{"compound": "amorphous In-Ga oxide (In:Ga = 2:1)", "system": "O atom (bonded to 3 In and 1 Ga; 3.41 Å from the defect) at interstitial H (charge +1; as a hydroxyl; nearest metals Ga at 2.3 Å, In at 2.4 Å, Ga at 2.6 Å, In at 3.0 Å and In at 3.4 Å)", "method": "LAK on r2SCAN geometries", "remark": "such values missed their lab check; a learned potential made the glass", "¹⁷O C_Q [MHz]": -3.67}
{"compound": "gallium zinc oxide (amorphous, 1 Ga per 2 Zn)", "system": "O atom (bonded to 4 Zn; 2.62 Å from the defect) at an O vacancy (charge +2; the missing O was bonded to 1 Ga and 3 Zn; nearest metals Ga at 2.1 Å, Zn at 2.3 Å, Zn at 2.4 Å, Zn at 2.5 Å and Zn at 3.2 Å)", "method": "r2SCAN meta-GGA", "remark": "such values missed their lab check; a learned potential made the glass", "¹⁷O C_Q [MHz]": -1.68, "quadrupolar asymmetry parameter η_Q": 0.60}
{"compound": "amorphous In-Ga-Zn oxide (In:Ga:Zn = 2:3:1)", "system": "O atom (neighbours Ga at 1.82 Å (which has 4 O), Ga at 1.93 Å (5 O), In at 2.19 Å (5 O), Zn at 2.31 Å (5 O); 2.58 Å from the defect) at an O vacancy (charge +2; the missing O was bonded to 2 In, 1 Ga and 1 Zn; nearest metals In at 2.3 Å, Zn at 2.3 Å, In at 2.9 Å, Ga at 2.9 Å and Ga at 3.4 Å)", "method": "HSE06 on r2SCAN geometries", "remark": "such values missed their lab check; a learned potential made the glass", "¹⁷O C_Q [MHz]": -3.21, "quadrupolar asymmetry parameter η_Q": 0.70}
{"compound": "gallium zinc oxide (amorphous, 1 Ga per 1 Zn)", "system": "O atom (bonded to 3 Ga; 3.13 Å from the defect) at an O vacancy (charge +2; the missing O was bonded to 2 Ga and 1 Zn; nearest metals Ga at 1.7 Å, Ga at 2.0 Å, Zn at 2.3 Å, Ga at 2.6 Å and Ga at 2.7 Å)", "method": "HSE06 on r2SCAN geometries", "remark": "such values missed their lab check; a learned potential made the glass", "¹⁷O C_Q [MHz]": 6.33}
{"compound": "amorphous mixed oxide of indium, gallium and zinc in the atomic proportions 2:1:3", "system": "O atom (bonded to 2 In and 1 Ga; 2.73 Å from the defect) at an O vacancy (charge +2; the missing O was bonded to 3 In and 1 Ga; nearest metals In at 2.2 Å, In at 2.3 Å, In at 2.5 Å, Ga at 2.6 Å and Ga at 3.1 Å)", "method": "r2SCAN meta-GGA", "remark": "such values missed their lab check; a learned potential made the glass", "¹⁷O C_Q [MHz]": 4.83, "quadrupolar asymmetry parameter η_Q": 0.56}
{"compound": "indium zinc oxide (amorphous, 5 In per 1 Zn)", "system": "O atom (bonded to 3 In and 1 Zn at 2.10 to 2.12 Å), pristine, quenched model 5", "method": "LAK on r2SCAN geometries", "remark": "such values missed their lab check; a learned potential made the glass", "¹⁷O C_Q [MHz]": -1.79}
{"compound": "amorphous mixed oxide of indium, gallium and zinc in the atomic proportions 1:3:2", "system": "O atom (of a hydroxyl; neighbours Ga at 1.91 Å (which has 4 O), Ga at 1.94 Å (5 O); H at 0.997 Å; 1.0 Å from the defect) at interstitial H (charge +1; as a hydroxyl; nearest metals Ga at 2.4 Å, Ga at 2.5 Å, Ga at 2.5 Å, Zn at 2.6 Å and In at 3.1 Å)", "method": "HSE06 on r2SCAN geometries", "remark": "such values missed their lab check; a learned potential made the glass; the sign means little, as η is near 1", "¹⁷O C_Q [MHz]": -4.79, "quadrupolar asymmetry parameter η_Q": 0.90}
{"compound": "gallium zinc oxide (amorphous, 1 Ga per 5 Zn)", "system": "O atom (bonded to 2 Ga and 2 Zn at 1.84 to 2.48 Å), pristine, quenched model 3", "method": "r2SCAN with semicore states", "remark": "such values missed their lab check; a learned potential made the glass; the sign means little, as η is near 1", "¹⁷O C_Q [MHz]": 4.01}
{"compound": "amorphous mixed oxide of indium, gallium and zinc in the atomic proportions 1:2:1", "system": "O atom (bonded to 2 In, 1 Ga and 1 Zn; to 1 In, 1 Ga and 1 Zn without the defect; 3.05 Å from the defect) at an O vacancy holding one H (charge -1; as H on metal; the missing O was bonded to 2 In and 1 Ga; nearest metals Zn at 1.6 Å, Ga at 1.7 Å, In at 2.3 Å, In at 2.5 Å and In at 3.7 Å)", "method": "HSE06 on r2SCAN geometries", "remark": "such values missed their lab check; a learned potential made the glass; metals trap two of the electrons, and in HSE06 such forms are almost never as stable as charge +1", "¹⁷O C_Q [MHz]": 2.67}
{"compound": "amorphous InGaZnO4", "system": "O atom (bonded to 1 In, 1 Ga and 1 Zn; 3.49 Å from the defect) at an O vacancy holding one H (charge -1; as H on metal; the missing O was bonded to 1 In, 2 Ga and 1 Zn; nearest metals Ga at 1.5 Å, Zn at 1.7 Å, In at 2.4 Å, Ga at 2.5 Å and Ga at 2.9 Å)", "method": "r2SCAN meta-GGA", "remark": "such values missed their lab check; a learned potential made the glass; it may ionize in a larger cell; metals trap two of the electrons, and in HSE06 such forms are almost never as stable as charge +1", "¹⁷O C_Q [MHz]": 5.42, "quadrupolar asymmetry parameter η_Q": 0.45}
{"compound": "indium zinc oxide (amorphous, 2 In per 1 Zn)", "system": "O atom (bonded to 2 In and 1 Zn; 3.71 Å from the defect) at an O vacancy (charge 0; the missing O was bonded to 1 In and 3 Zn; nearest metals Zn at 1.9 Å, In at 2.2 Å, Zn at 2.3 Å, Zn at 2.3 Å and In at 3.3 Å)", "method": "r2SCAN meta-GGA", "remark": "such values missed their lab check; a learned potential made the glass; includes a lasting rearrangement of the glass", "¹⁷O C_Q [MHz]": 4.40, "quadrupolar asymmetry parameter η_Q": 0.70}
{"compound": "amorphous mixed oxide of indium, gallium and zinc in the atomic proportions 3:1:1", "system": "O atom (bonded to 2 In, 1 Ga and 1 Zn; 3.42 Å from the defect) at an O vacancy with one H 3.9 Å away (charge +1; as H on metal; the missing O was bonded to 1 In and 3 Zn; the metals nearest to the vacant site are Zn at 2.0 Å, Zn at 2.1 Å, Zn at 2.4 Å, In at 2.5 Å and In at 3.0 Å)", "method": "LAK on r2SCAN geometries", "remark": "such values missed their lab check; a learned potential made the glass", "¹⁷O C_Q [MHz]": 2.28}
{"compound": "indium gallium oxide (amorphous, 1 In per 2 Ga)", "system": "O atom (bonded to 1 In and 2 Ga; to 2 In and 1 Ga without the defect; 3.35 Å from the defect) at interstitial H (charge -1; as a hydroxyl; nearest metals Ga at 2.5 Å, In at 2.7 Å, Ga at 3.1 Å, In at 3.2 Å and Ga at 3.2 Å)", "method": "HSE06 on r2SCAN geometries", "remark": "such values missed their lab check; a learned potential made the glass; the structure isn't a minimum in HSE06; metals trap two of the electrons, and in HSE06 such forms are almost never as stable as charge +1; includes a lasting rearrangement of the glass", "¹⁷O C_Q [MHz]": 5.55}
{"compound": "gallium zinc oxide (amorphous, 5 Ga per 1 Zn)", "system": "O atom (bonded to 3 Ga at 1.80 to 1.91 Å), pristine, quenched model 7", "method": "LAK on r2SCAN geometries", "remark": "such values missed their lab check; a learned potential made the glass", "¹⁷O C_Q [MHz]": 4.57}
{"compound": "amorphous In-Ga-Zn oxide (In:Ga:Zn = 1:4:1)", "system": "O atom (neighbours Ga at 1.83 Å (which has 4 O), Ga at 1.96 Å (4 O), Zn at 1.98 Å (4 O); 2.56 Å from the defect) at an O vacancy holding one H (charge +1; as H on metal; the missing O was bonded to 2 Ga and 1 Zn; nearest metals Zn at 1.6 Å, Ga at 1.7 Å, Ga at 3.1 Å, Ga at 3.1 Å and Ga at 3.3 Å)", "method": "HSE06 on r2SCAN geometries", "remark": "such values missed their lab check; a learned potential made the glass", "¹⁷O C_Q [MHz]": 5.40, "quadrupolar asymmetry parameter η_Q": 0.23}
{"compound": "amorphous In-Ga-Zn oxide (In:Ga:Zn = 1:1:4)", "system": "O atom (bonded to 1 In, 1 Ga and 1 Zn; 3.31 Å from the defect) at an O vacancy holding two H (charge +2; as one H on metal and a hydroxyl; the missing O was bonded to 2 In and 2 Zn; nearest metals In at 1.9 Å, Zn at 2.1 Å, Zn at 2.2 Å, Ga at 3.1 Å and In at 3.2 Å)", "method": "HSE06 on r2SCAN geometries", "remark": "such values missed their lab check; a learned potential made the glass", "¹⁷O C_Q [MHz]": 2.65}